First-principles data

Within scalar-relativistic CCSD(T), an isolated pair of neutral Kr and Hg atoms (lowest electronic state found, classical scattering by the repulsive part of the potential, by centre-of-mass energy) (remark: not checked against measurements) is found to have a transport cross-section σtr at E = 100 eV of 5.34 Å², a transport cross-section σtr at E = 300 eV of 3.40 Å², a transport cross-section σtr at E = 1000 eV of 1.94 Å² and a transport cross-section σtr at E = 3000 eV of 1.06 Å².

CpH adsorbed on bare Ir(111) (coverage 0.98 per nm², intact) was studied in r²SCAN+rVV10 (remark: this method missed its lab check), where its E_ads (negative for stable adsorption) equals -2.61 eV.

a 6-atom Ir cluster on TiN(111), with a full layer of O in the places of the next N (unreacted with the surface) was studied in PBEsol (remark: the same calculation in r2SCAN+rVV10 missed its lab check; an idealized termination), where its energy of the heaped or upright form less the flat-lying form equals -1.73 eV.

Within HSE06, an As substitutional on N (AsN) in wurtzite aluminium nitride (P6_3mc) (charge +1, spin 1/2, about C3v symmetry, nucleus: N with 4 Al at 1.88 to 1.91 Å, 3.19 Å from the atom with the most spin, mean of 3 alike) is found to have a ¹⁴N A-tensor eigenvalue of smallest magnitude of 2.64 MHz, a principal component of A(¹⁴N) with the second-largest magnitude of 2.69 MHz, a ¹⁴N HFC tensor principal value of greatest magnitude of 9.54 MHz and a core polarisation term of the ¹⁴N isotropic HFCC of -2.18 MHz.

Within r²SCAN+rVV10, wurtzite ZnO with Ca on 25% of the cation sites ((0001) film at +1% biaxial strain, one quasi-random Zn36Ca12O48 cell) is found to have an effective coordination number of Zn of 4.0, a d_mean(Zn), bond length of 1.984 Å, an effective coordination number of Ca of 4.2, a d_mean(Ca), bond length of 2.232 Å, an effective coordination number of O of 3.7 and a d_mean(O), bond length of 2.018 Å.

Within detailed balance with unit sticking on r²SCAN+rVV10//rev-vdW-DF2, SiCl3I adsorbed on Si-terminated NbSi2(10-12) (remark: the same calculation in rev-vdW-DF2 missed its lab check on binding energies) is found to have a log10 k_des (s⁻¹) at 200 °C of 11.3, a log10 k_des (s⁻¹) at 300 °C of 12.1 and a log10 k_des (s⁻¹) at 400 °C of 12.7.

The Ge-N pair (GeSi–NO) in quartz (silicon dioxide) (P3_221) (charge +1, C1 symmetry) was studied in r²SCAN, where its N-Si bond distance at the defect site equals 1.795 Å and its total spin magnetic moment equals 2 Bohr magnetons.

interstitial O in amorphous In-Ga-Zn oxide (In:Ga:Zn = 1:4:1) (charge -1, with O bonded to Ga at 1.86 Å, Ga at 1.93 Å, Zn at 2.04 Å, Ga at 2.10 Å) was studied in r²SCAN (remark: a learned potential made the glass), where its AIM charge q(O) of that atom equals -1.33 e.

single Mn atom on freestanding 1H-MoSe2 monolayer with an Se divacancy formed by removing the top and bottom Se atoms of one column (where it lands) was studied in r²SCAN+rVV10 (remark: this method missed its lab check), where its d⊥ from the sheet mid-plane equals 1.92 Å.

Within HSE06 ΔSCF on r²SCAN+rVV10 geometries, a Br atom (in Br3Hf; bonded to Hf) of the adsorbed product of the step O-H* + HfBr4 → O-HfBr3* + HBr on hydroxylated monoclinic HfO2 (-111) facet with 2.3 terminal OH and 2.3 μ-OH groups per nm² (coverage 0.76 per nm²) (remark: its lab check passed, but had no case like this; the product may have lower forms) is found to have a Br 3d5/2 binding energy (referenced to the vacuum level of the adsorbate-free surface, calibrated to one measured line) of 74.01 eV.

Within HSE06 band edges on the r²SCAN+rVV10 line-up, a shorted capacitor of polar (Pca21) Hf0.5Zr0.5O2 (111) between Ru(0001) electrodes (6 cation planes thick, ordered alloy, hcp Ru strained to fit the film, abrupt single-domain model, polarization counted from cubic fluorite, with Y in place of all the outermost cations and 1/2 O removed for each outermost cation at its top interface, polarized away from the top interface) (remark: this method missed its lab check) is found to have an electron Schottky barrier height with polarization pointing away from the interface of 2.96 eV, a φBn at the interface where P points from the film into the electrode of 2.42 eV, a hole SBH at the interface on the tail side of the polarization vector of 2.78 eV and a hole Schottky barrier height with polarization pointing toward the interface of 3.32 eV.

An In atom (bonded to 5 O; 3.27 Å from the defect) at an O vacancy holding one H (charge -1; as H on metal; the missing O was bonded to 4 In; nearest metals In at 1.9 Å, In at 2.2 Å, In at 2.3 Å, In at 2.7 Å and Zn at 2.9 Å) in indium zinc oxide (amorphous, 1 In per 2 Zn) was studied in LAK on r²SCAN geometries (remark: such values missed their lab check, which had only other elements; a learned potential made the glass; it may ionize in a larger cell; metals trap two of the electrons, and in HSE06 such forms are almost never as stable as charge +1), where its C_Q (e²qQ/h) of ¹¹⁵In equals -204 MHz.

Within r²SCAN, an O atom (bonded to 1 In, 1 Ga and 2 Zn; 3.33 Å from the defect) at interstitial H (charge -1; as a hydroxyl; nearest metals Ga at 2.6 Å, Ga at 2.7 Å, Zn at 2.8 Å, In at 2.9 Å and In at 3.0 Å) in InGaZnO4 in a low-density amorphous state at 5.53 g/cm³ (remark: not checked against measurements; a learned potential made the glass; metals trap two of the electrons, and in HSE06 such forms are almost never as stable as charge +1; includes a lasting rearrangement of the glass; without the cell's charged background, about 0.2 eV higher per unit of positive charge; with the core hole its sign may differ) is found to have an O 1s binding energy shift without final-state effects, relative to the O average in the defect-free film of -0.34 eV and a change in the atom's initial-state O 1s binding energy on introducing the defect of -0.34 eV.

Within rev-vdW-DF2, SiH3SiH2SiH2 adsorbed on Ni/Si-terminated NiSi(111) precovered with 1.9 (Cp) per nm² (1.54 nm² cell) is found to have a minimum Si(ads)-Si(surf) bond distance of 2.36 Å, an intra-adsorbate Si–H bond length of 1.50 Å and a longest Si-Si bond length in the adsorbate of 2.36 Å.

one Mo atom on free-standing pristine monolayer 1H-MoS2, at 4% biaxial tension (at the transition state for passing through) was studied in r²SCAN+rVV10, where its deformation energy of the sheet equals 6.31 eV.

Within r²SCAN, YCuSi (P6_3/mmc) (r2SCAN structure) is found to have a ρ₀λ product along a (constant mean free path approximation) of 24.6 ×10⁻¹⁶ Ω m², a (ρ₀λ)_c, constant mean free path of 32.6 ×10⁻¹⁶ Ω m² and a resistivity-mean free path product ρλ in the constant-λ approximation (from the orientationally averaged conductivity) of 26.8 ×10⁻¹⁶ Ω m².

the reaction CH3CH2C* → CH3CHC* + H* on Co(0001) was studied in harmonic transition-state theory on r²SCAN+rVV10//rev-vdW-DF2 (remark: the same calculation in rev-vdW-DF2 missed its lab check on barriers), where its log10(k1/s⁻¹), forward step, T = 200 °C equals 7.8, its log10(k1/s⁻¹), forward step, T = 300 °C equals 8.7, its log10(k1/s⁻¹), forward step, T = 400 °C equals 9.3 and its log10 of the reverse reaction rate per site in s⁻¹ at unit coverages and 300 °C equals 7.3.

Within a collision-limit estimate on r²SCAN-D4//PBE0-D3(BJ), the gas-phase reaction Fe(CO)4(NH3) → Fe(CO)4 + NH3 (remark: not checked against measurements; a ground state's spin is unsure) is found to have a log10 of the upper-bound first-order rate constant (s⁻¹) in the high-pressure limit at 200 °C of 6.8, a log10 of the upper-bound first-order rate constant (s⁻¹) in the high-pressure limit at 300 °C of 8.9 and a log10 of the upper-bound first-order rate constant (s⁻¹) in the high-pressure limit at 400 °C of 10.3.

Within ωB97X-D3(BJ), gaseous AlH(SiH3)⁻ (singlet, anion of: hydrido(silyl)aluminium) is found to have a stockholder (Hirshfeld) charge on Al of -0.29 e, a Hirshfeld charge of the monatomic H ligand on the Al center of -0.25 e and a Hirshfeld partial charge on the silyl ligand of -0.46 e.

Si(100)-(2×1) with one Cl on each dimer atom and adsorbed CO (coverage 0.85 per nm², intact) was studied in RPA+rSE@PBEsol//r²SCAN+rVV10 (remark: not checked against measurements), where its E_ads (negative for stable adsorption) equals -0.10 eV.

Within r²SCAN+rVV10, AlMe2Cl adsorbed on Si0.5Ge0.5(100), with OH on each dimer's Si and H on its Ge, on alternate sides of the row (coverage 0.82 per nm², intact) (remark: not checked against measurements; one random arrangement of the alloy; counts from the monomer, though the vapour can be largely dimers) is found to have an E_ads (negative for stable adsorption) of -1.60 eV.

an isolated pair of neutral K and La atoms (lowest electronic state found, relative to the separate atoms) was studied in scalar-relativistic Hartree-Fock (remark: not checked against measurements), where its interatomic potential at 2 Å equals 8.620 eV, its interatomic potential at 2.2 Å equals 4.874 eV, its interatomic potential at 2.4 Å equals 2.849 eV, its interatomic potential at 2.6 Å equals 1.720 eV, its interatomic potential at 2.8 Å equals 1.058 eV and its interatomic potential at 3 Å equals 0.645 eV.

Si on O's site in alpha-Al2O3 (R-3c) was studied in DD-RSH-CAM, where its upper limit of the stable charge-state range equals 6 e and its lowest stable charge state equals -2 e.

Within PBEsol, the band of the skeletal bend at C bonded to Mo and O (mixed with the skeletal bend at Mo bonded to five C and N; the higher in wavenumber of 2 such; 2 modes per cell) at the reacting site after the step Mo(CO)6 → Mo(CO)5* + CO on β-Si3N4(0001) with surface densities of 6.0 nm⁻² for NH2 and 6.0 nm⁻² for NH (1.5 nm² cell) (remark: such values missed their lab check in r2SCAN+rVV10; the product may have lower forms) is found to have an intensity-weighted average harmonic wavenumber of 536 1/cm.

the reaction (Cp)* → cyclo[CCHCHCHCH]* + H* on Rh(111) precovered with 4.0 CO per nm² (1.01 nm² cell) was studied in RPBE//rev-vdW-DF2, where its barrier height from the adsorbed reactant to the transition state equals 1.31 eV, its transition-state energy relative to the separately adsorbed products equals 0.46 eV and its ΔETS relative to the clean surface (gas-phase reference for both) equals 0.06 eV.

Within HSE06, interstitial F (F_i) in In3AlAs4 (P-43m) (an ordered alloy) (remark: a lower state may be missing; spin-orbit coupling matters here, and is left out; this method missed its lab check) is found to have a charge-state transition level (+/−) referenced to the VBM of 0.22 eV and a charge-state transition level (+/−) under the CBM of 0.82 eV.

Within RPBE//rev-vdW-DF2, RuCl2(CO)3* on Ru(0001) (remark: the same calculation in rev-vdW-DF2 missed its lab check on binding energies; some starts fell apart, so it may be short-lived) is found to have a Gibbs free energy change on adsorption (harmonic) at 200 °C and 10 Pa of -1.35 eV, a Gibbs free energy change on adsorption (harmonic) at 300 °C and 10 Pa of -1.07 eV and a Gibbs free energy change on adsorption (harmonic) at 400 °C and 10 Pa of -0.79 eV.

NbN (Fm-3m) (in shear on (110) along [1-10], other stresses relaxed) was studied in r²SCAN (remark: in r2SCAN the structure is unstable, or nearly so, even before it's strained), where its change in volume when sheared to 21% strain equals 6.1 %.

gaseous Ru(O2CH)2 (name: bis(formato)ruthenium) was studied in r²SCAN-D4//ωB97X-D3(BJ) (remark: not checked against measurements), where its vertical ionization energy equals 8.54 eV, its adiabatic ionisation energy equals 8.39 eV and its vertical EA equals 1.25 eV.

H bound to the Al vacancy in TiAl (titanium monoaluminide) (P4/mmm) (H next to 4 Ti) was studied in r²SCAN (remark: run without spin, though r2SCAN would give the crystal moments; rough, from a coarse k-mesh), where its relaxation volume equals -3.5 Å³.

Within DD-r²SCAN, interstitial Ti (Ti_i) in 4H-carborundum (P6_3mc) (net spin 1 μB at charge +3 and 2 μB at charge +2) (remark: the carrier changes its orbital on the way; such barriers missed their lab check, and real ones can be far lower) is found to have a Marcus barrier for hole capture in charge state +2 of 0.09 eV.

The reaction OH* + aniline → NHPh* + H2O (surface group's replacement) on hydroxylated bixbyite Y2O3(111) with 3.1 bridging OH/nm² (1.94 nm² cell) was studied in ωB97M-V//r²SCAN+rVV10 (remark: not checked against measurements; the product isn't quite the equation's), where its energy of reaction between isolated reactants and isolated products equals 0.72 eV, its reaction energy excluding product desorption (separated reactants to adsorbed products) equals -0.63 eV and its desorption energy of the gaseous product equals 1.35 eV.